Computed values

| Formula | Symmetry | System | Functional | Result |
|---|---|---|---|---|
| Cu2In | P63/mmc | on the lattice of Au2In | DFT-r2SCAN | mean distance to the nearest neighbour 2.806 Å; mean distance from the Cu site to its first shell of neighbours 3.041 Å |
| C2CrTi | R-3m | +1.6% biaxial strain in the (11-20) plane, other dimensions held | DFT-PBEsol | mean distance to the nearest neighbour 2.073 Å; shortest distance from C to its first shell of neighbours 2.053 Å; longest distance from C to its first shell of neighbours 2.145 Å |
| Cu2GeO6Sn | R3 | on the lattice of Cd2SnGeO6 | DFT-PBE | mean distance to the nearest neighbour 2.023 Å; mean distance from the Cu site to its first shell of neighbours 2.200 Å |
| ordered Sc0.5Al0.5N | Pna21 | -2.25% biaxial strain in the (100) plane, other dimensions held | DFT-PBEsol | mean distance to the nearest neighbour 1.902 Å; shortest distance from N to its first shell of neighbours 1.845 Å; longest distance from N to its first shell of neighbours 2.148 Å |
| In4AlGa3N7P | Pm | +4.5% biaxial strain in the (001) plane, other dimensions held | DFT-PBE | mean distance to the nearest neighbour 2.099 Å; shortest distance from P to its first shell of neighbours 2.332 Å; longest distance from P to its first shell of neighbours 2.533 Å |
| BiCa2O6Ta | I4/m | on the lattice of Pb2BiTaO6 | DFT (LDA) | mean distance to the nearest neighbour 2.126 Å; mean distance from the Ca site to its 8 nearest neighbours 2.720 Å |
| BaHfO6SrZr | Pmmm | +1% uniaxial strain along [001], other dimensions held | DFT-PBEsol | mean distance to the nearest neighbour 2.244 Å; shortest distance from O to its first shell of neighbours 2.071 Å; longest distance from O to its first shell of neighbours 2.089 Å |
| Cd4CuRh | I422 | on the lattice of RhAuCd4 | DFT-PBEsol | mean distance to the nearest neighbour 2.701 Å; mean distance from the Cu site to its 10 nearest neighbours 2.721 Å |
| Al3CoNi3Pt | Pm | +2.25% shear strain between [001] and [010] | DFT-PBEsol | mean distance to the nearest neighbour 2.428 Å; shortest distance from Pt to its first shell of neighbours 2.548 Å; longest distance from Pt to its first shell of neighbours 2.769 Å |
| BaCaO6Sn2 | P4/mmm | on the lattice of BaCaTi2O6 | DFT-PBEsol | mean distance to the nearest neighbour 2.107 Å; mean distance from the Sn site to its 6 nearest neighbours 1.958 Å |
| Fe2MnNi6Pt3 | Pmm2 | +1.5% shear strain between [001] and [100] | DFT-PBEsol | mean distance to the nearest neighbour 2.541 Å; shortest distance from Mn to its first shell of neighbours 2.562 Å; longest distance from Mn to its first shell of neighbours 2.628 Å |
| AsBiHgSn | R3m | on the lattice of HgGeAsBi | DFT-PBE | mean distance to the nearest neighbour 2.673 Å; mean distance from the Sn site to its 4 nearest neighbours 2.745 Å |
| HfO2 | P42/nmc | +2% biaxial strain in the (001) plane, other dimensions held | DFT-PBE | mean distance to the nearest neighbour 2.081 Å; shortest distance from O to its first shell of neighbours 2.081 Å; longest distance from O to its first shell of neighbours 2.081 Å |
| MnPC | Pmm2 | on the lattice of RePC | DFT-PBE | mean distance to the nearest neighbour 1.881 Å; mean distance from the Mn site to its 2 nearest neighbours 2.296 Å |
| Nb5Ge3 | I4/mcm | +2% biaxial strain in the (001) plane, other dimensions held | DFT-r2SCAN | mean distance to the nearest neighbour 2.665 Å; shortest distance from Nb to its first shell of neighbours 2.654 Å; longest distance from Nb to its first shell of neighbours 3.253 Å |
| In2SSe2 | P-3m1 | +2% biaxial strain in the (0001) plane, other dimensions held | r2SCAN+D3(BJ) | mean distance to the nearest neighbour 2.695 Å; shortest distance from In to its first shell of neighbours 2.646 Å; longest distance from In to its first shell of neighbours 2.891 Å |
| Al3BIn2N6 | Cm | on the lattice of Ga2Al3BN6 | DFT-PBEsol | mean distance to the nearest neighbour 1.766 Å; mean distance from the In site to its 4 nearest neighbours 2.050 Å |
| Au3Cu3Sn2 | Amm2 | +2.25% shear strain between [001] and [100] | DFT (LDA) | mean distance to the nearest neighbour 2.606 Å; shortest distance from Au to its first shell of neighbours 2.623 Å; longest distance from Au to its first shell of neighbours 3.216 Å |
| O6Pt2W | - | 2D sheet | DFT-PBEsol | mean distance to the nearest neighbour 2.000 Å; height between the outermost atoms 2.434 Å; lattice constant a 5.125 Å; mean distance from the O site to its 3 nearest neighbours 2.103 Å |
| ordered PtSi0.25Ge0.75 | Pm | +3% biaxial strain in the (001) plane, other dimensions held | DFT-r2SCAN | mean distance to the nearest neighbour 2.472 Å; shortest distance from Pt to its first shell of neighbours 2.392 Å; longest distance from Pt to its first shell of neighbours 3.131 Å |
| ZrSiO4 | P2 | on the lattice of TiSiO4 | DFT-PBEsol | mean distance to the nearest neighbour 1.712 Å; mean distance from the Zr site to its 4 nearest neighbours 1.960 Å |
| CW | R3m | -3.6% biaxial strain in the (0001) plane, other dimensions held | rev-vdW-DF2 | mean distance to the nearest neighbour 2.141 Å; shortest distance from C to its first shell of neighbours 2.127 Å; longest distance from C to its first shell of neighbours 2.165 Å |
| C3Hf3NTi | R3m | +2% biaxial strain in the (0001) plane, other dimensions held | DFT-PBE | mean distance to the nearest neighbour 2.277 Å; shortest distance from Ti to its first shell of neighbours 2.249 Å; longest distance from Ti to its first shell of neighbours 2.296 Å |
| Fe2NF2Cl | Pmmm | on the lattice of Ti2NF2Cl | DFT-PBEsol | mean distance to the nearest neighbour 2.060 Å; mean distance from the Fe site to its 4 nearest neighbours 1.947 Å |